HSE06 run on ordered MnP0.25As0.75 (Pm, monoclinic), +1.2% [001] uniaxial strain finished: density of states within about 0.2 eV of the Fermi energy = 0.398 states/eV per atom, spin polarisation near the Fermi level = -20.69 %, largest local spin magnetic moment μ_spin = 3.233 μB
r2SCAN run on chalcopyrite zinc silicon phosphide (I-42d, tetragonal), +0.8% equibiaxial strain in (001) finished: volume = 19 Å³ per atom
PBEsol run on ordered In0.4Ga0.2Al0.4P (I-4m2, tetragonal) finished: harmonic mean of the directional hole effective masses = 0.243 m_e, Hill shear modulus = 40.31 GPa, E_VRH = 103.1 GPa, second-order elastic constant C11 = 140.1 GPa, second-order elastic constant C12 = 34.17 GPa
HSE06 run on ordered Ta0.5Nb0.5SnSe3Te (P3m1, trigonal) finished: calculated Eg = 0.0 eV